Simulation summary

We ran WC on a slab cut parallel to the (100) plane of Zr₂Sn (around 8 angstroms thick, outermost tin swapped out for aluminum) and found that its computed energy gap is 0.00 eV.

We ran HSE06 on a Nb₂VSi₂(100) slab in P4/mbm (13.0 Å thin film) and found that its computed energy gap is 0.00 eV.

We ran HSE06 on a chalcopyrite zinc tin nitride(110) slab in I4̄2d (5.0 Å thin film) and found that its computed energy gap is 1.49 eV.

We ran LDA on orthorhombic bismuth triselenide in Pnma and found that its computed energy gap is 0.84 eV. Experimentally, Bi2Se3 (tetradymite, R-3m) has a band gap of 0.27 eV (298 K).